DFT (PBEsol) predicts that CaLaGaSn (space group Amm2, no. 38) has a volume of 28.4 Å³/atom. rev-vdW-DF2 predicts that W₂V₂STe₇ (space group P3m1, no. 156) (+2% biaxial strain in the (0001) plane) has a theoretical band gap of 0.00 eV.